Calculated properties

formula & space group & case & theory & remark & calculated VBM–CBM gap [eV] & lab value \\
\hline
Ti2CrWC4 & R-3m & - & PBE & - & 0.00 & - \\
Ti$_{3}$Ag & Pm-3m, No. 221 & (111) slab, slab thickness = 9.3 Å & PBEsol & - & 0.00 & - \\
pyrite-type AuSb$_{2}$ & - & (001) slab, slab thickness = 10.0 Å & PBE & - & 0.00 & bulk AuSb2 (Pa-3): band gap 0 eV (a metal, no gap) \\
FeSi-type CoSi & - & (001) slab, slab thickness = 4.4 Å & MS2 & - & 0.00 & - \\
Cs$_{2}$LiLaCl$_{6}$ & I4/mmm, No. 139 & - & HSE06@PBE & doubtful: the result may have an error that comes from the set-up or the analysis & 8.28 & - \\
GaSb & I-4m2, No. 119 & - & r²SCANh+D4 & - & 0.51 & GaSb (phase not stated): band gap 0.67 eV (near room temperature) \\
3C-SiC & - & - & LAK & - & 2.19 & band gap 2.2 eV (3C, bulk) \\
FePtPd$_{2}$Ni$_{2}$ & C2, No. 5 & (100) slab, slab thickness = 8.7 Å & PBE & - & 0.00 & - \\
CoNiGe$_{2}$ & Pmn2$_{1}$, No. 31 & (010) slab, slab thickness = 10.7 Å & RPBE & - & 0.00 & - \\
BC8 C & - & (001) slab, 4.5 Å slab, dangling bonds saturated with H & PBE0@PBE & - & 4.41 & bulk C (diamond, Fd-3m): band gap 5.5 eV (bulk) \\
Bi$_{2}$Te$_{3}$ & C2/m, No. 12 & - & r²SCAN0 & - & 1.52 & Bi2Te3 (tellurobismuthite, R-3m): band gap 0.15 eV \\
In$_{3}$YN$_{4}$ & P2$_{1}$/m, No. 11 & - & LDA & - & 0.55 & - \\